Computed values

* wurtzite AlN (P63mc), interstitial Au, in the lowest form on its migration path: DFT-r2SCAN (remark: a rival form or path lies close; not checked against measurements) relaxation volume for q = -1, EF at the VBM 24.9 Å^3, trace of the relaxation volume tensor for q = -1, EF at the CBM 18.1 Å^3
* AlRe2 (I4/mmm, #139), Re self-interstitial (Re_i), non-split, open-site interstitial, lowest E_f of those found: DFT-r2SCAN relaxation volume V_rel calculated with a supercell of 96 lattice sites 25.3 Å^3, Bader charge of the Re interstitial -2.29 e
* MnP-type NiSi, As replacing Si (As_Si): DFT-PBEsol (remark: not checked against measurements) relaxation volume ΔV_rel 3.4 Å^3, formation energy sensitivity to equibiaxial tensile strain in the (001) plane, ∂E_form/∂ε -53 meV/%, strain derivative of the defect formation energy under uniaxial tension along [100] -11 meV/%
* wurtzite GaN (P63mc), Si on Ga's site next to interstitial H, in its lowest form at each charge: DFT-r2SCAN (remark: the pair may not be bound; not checked against measurements) relaxation volume for q = +2, EF at the VBM 3.2 Å^3, trace of the relaxation volume tensor for q = +2, EF at the CBM 14.6 Å^3, strain derivative of the defect formation energy, dE_f/dε, for biaxial tension in the (001) plane, q = +2, EF at the VBM -78 meV/%, dE_f/dε for uniaxial stress ∥ [100] (ε > 0 in tension, q = +2, EF = E_VBM, min. over orientations) -29 meV/%, strain coefficient of the formation energy (tension positive) for uniaxial loading along [100] with free lateral relaxation, most positive over orientations, charge +2, Fermi level at EV -22 meV/%